DFT results

| Compound | System | Method | Remark | A$_{iso}$(²⁵Mg) [MHz] | ²⁵Mg axial hyperfine parameter b (A∥ = a + 2b) [MHz] |
|---|---|---|---|---|---|
| MgO | complex formed by a Li-for-Mg substitution and a Ga-for-Mg substitution ($\mathrm{Li_{Mg}}$–$\mathrm{Ga_{Mg}}$), charge -1, spin 1/2, about C2v symmetry, nucleus: Mg with 6 O at 2.07 to 2.14 Å, 4.09 Å from the atom with the most spin, mean of 2 alike | hybrid DFT (HSE06) | this charge is never the stable one; the isotropic part lacks core polarization | -6.48 | -0.29 |